DFT results

[r2SCAN meta-GGA] NaAgGeF6 (space group No. 14): hole self-trapping energy = 1.45 eV, depth of the self-trapped hole's level = 3.06 eV
[r2SCAN+rVV10] hcp Xe (space group P63/mmc), (20-21) surface: surface energy = 0.07 J/m2
[DFT (PBEsol)] K2Co3Ga13 (space group No. 51): volume = 17.9 Å³/atom
[RPBE] EuPd3O4(2 1 1) (space group No. 223): adsorption energy of CO by RPBE = -1.45 eV